DFT results

Cu1 Fe1 Na2 O4 (P2/m, no. 10) was studied in HSE06 (remark: the magnetic order is undecided), where its net spin moment equals 0.52 μ_B/atom.
cobalt arsenic sulfide (CoAsS) (Pmn2_1, no. 31) was studied in Meep, on r²SCAN with the gap of HSE06, where its wire-grid extinction ratio (ER) at λ = 248 nm equals 36.9 dB and its wire-grid transmittance T at λ = 248 nm equals 45 %.
alpha-MnMoO4 (C2/m) (temperature: 300) was studied in Boltzmann equation in PET-OMat, on a structure that the potential relaxed and DFT didn't (remark: without scattering by spins), where its MLIP-BTE κ_l ∥ b at 300 K equals 1.15 W/m-K and its κ_L along c at 300 K (MLIP-BTE) equals 1.23 W/m-K.
Si1 Ta1 Ti1 (Fddd, no. 70) was studied in r2SCAN, where its calculated density equals 9.02 g cm⁻³, its E_hull (compound itself excluded from the hull) equals -2 meV atom⁻¹, its cohesive energy E_c equals 6.45 eV per atom and its electronic density of states at the Fermi level N(E_F) equals 0.66 per eV per atom.